First-principles data

Within r²SCAN ΔSCF on r²SCAN+rVV10 geometries, a Mn atom (in HMnO; bonded to O, and to 2 O of the surface) of the adsorbed product of the step O-Mn(EtCp)* + H2O → O-Mn(OH)* + EtCpH (earlier: Mn(EtCp)2 binds at O-H and loses EtCp as EtCpH) on low-cristobalite SiO2 (101) facet terminated by single silanols at 4.9/nm² (coverage 0.61 per nm²) (remark: not checked against measurements; the product may have lower forms; about the mean of a spin-split line; less sure for a transition metal in a compound) is found to have an initial-state part of the Mn 2p3/2 shift (relative to Mn bonded to 8 C in gaseous Mn(MeCp)(CO)3) of 0.00 eV.